* MoAg4 [I4/mmm]: r2SCAN+SOC density of states within about 0.2 eV of the Fermi level 0.393 states/eV per atom
* InBi [P4/nmm], -2.4% biaxial strain in the (100) plane: DFT (LDA) (remark: doubtful) density of states within about 0.2 eV of the Fermi level 0.274 states/eV per atom, mean Fermi velocity 6.112 10⁵ m/s
* CoPtO3 [Cmmm]: DFT-PBEsol density of states within about 0.2 eV of the Fermi level 0.506 states/eV per atom, spin polarisation near the Fermi level -71.28 %, largest spin moment on one atom 2.388 μB
* Nb2NiCo3 [R-3m]: mBEEF density of states within about 0.2 eV of the Fermi level 1.249 states/eV per atom
* FeB-type titanium monosilicide [Pnma, No. 62], +6.75% shear strain between [001] and [010]: WC density of states within about 0.2 eV of the Fermi level 0.324 states/eV per atom
* nickel trialuminide [Pmmm, No. 47], -2.4% biaxial strain in the (010) plane, other dimensions held: DFT-r2SCAN density of states within about 0.2 eV of the Fermi level 0.381 states/eV per atom, mean Fermi velocity 7.493 10⁵ m/s, energy relative to the unstrained cell 15.45 meV/atom, mean in-plane stress, positive in tension -7.814 GPa
* Al5N3As2 [R3m], on the lattice of Ga5N3As2: DFT-PBEsol density of states within about 0.2 eV of the Fermi level 0.153 states/eV per atom
* Sc2Rh4ZnIn [R-3m, No. 166]: r2SCAN+rVV10 density of states within about 0.2 eV of the Fermi level 0.317 states/eV per atom
* RbKHgSb [P-6m2, No. 187]: DFT (LDA) density of states within about 0.2 eV of the Fermi level 0.534 states/eV per atom
* Sr2Pd3Ag4 [Fmmm, No. 69]: DFT-r2SCAN density of states within about 0.2 eV of the Fermi level 0.293 states/eV per atom
* Al3CoNi [P3m1, No. 156], on the lattice of Al3NiPt: DFT-r2SCAN density of states within about 0.2 eV of the Fermi level 0.618 states/eV per atom, shear modulus (Hill average) 74.18 GPa, Young's modulus (Hill average) 177.0 GPa, elastic constant C11 191.3 GPa, elastic constant C12 54.02 GPa, elastic constant C13 40.50 GPa
* Pd2NiGe4 [R-3m, No. 166]: r2SCAN+rVV10 density of states within about 0.2 eV of the Fermi level 0.366 states/eV per atom
* NbIr2Co [P4/mmm]: HSEsol density of states within about 0.2 eV of the Fermi level 0.266 states/eV per atom, mean Fermi velocity 7.199 10⁵ m/s
* PdAu3Sn6 [P3m1, No. 156]: r2SCAN-L density of states within about 0.2 eV of the Fermi level 0.410 states/eV per atom
* Ti2ZrRuN4 [P-6m2, No. 187], at 3 GPa: OFR2 density of states within about 0.2 eV of the Fermi level 0.711 states/eV per atom
* Zr6CuGa2 [P-62m, No. 189]: DFT-PBEsol density of states within about 0.2 eV of the Fermi level 1.119 states/eV per atom
* Au6In2Ge [C2/m, No. 12]: DFT-HSE06 density of states within about 0.2 eV of the Fermi level 0.262 states/eV per atom
* WNi4 [I4/m, No. 87], -1.2% uniaxial strain along [110]: DFT-PBEsol density of states within about 0.2 eV of the Fermi level 0.932 states/eV per atom, energy relative to the unstrained cell 1.362 meV/atom, uniaxial stress, positive in tension -2.949 GPa
* TiNb2Pt4Al [R-3m, No. 166], on the lattice of TiNb2Ru4Al: MS-PBEl density of states within about 0.2 eV of the Fermi level 0.707 states/eV per atom
* W2B [I4/mcm], -1.5% uniaxial strain along [001]: DFT-PBEsol density of states within about 0.2 eV of the Fermi level 0.587 states/eV per atom, energy relative to the unstrained cell 3.569 meV/atom, uniaxial stress, positive in tension -6.304 GPa
* CoSn [Pm-3m]: r2SCAN-L density of states within about 0.2 eV of the Fermi level 0.668 states/eV per atom, mean Fermi velocity 3.134 10⁵ m/s, spin polarisation near the Fermi level -40.48 %, largest spin moment on one atom 0.979 μB
* SrCaIrPtSn4 [Amm2, No. 38], -1% biaxial strain in the (001) plane: DFT-PBEsol density of states within about 0.2 eV of the Fermi level 0.386 states/eV per atom, energy relative to the unstrained cell 2.487 meV/atom, mean in-plane stress, positive in tension -1.792 GPa
* SrCuSe2 [Cmcm, No. 63], +2.4% biaxial strain in the (001) plane, other dimensions held: AM05 density of states within about 0.2 eV of the Fermi level 0.147 states/eV per atom
* InSbTe2 [R3m, No. 160]: r2SCAN+rVV10 density of states within about 0.2 eV of the Fermi level 0.064 states/eV per atom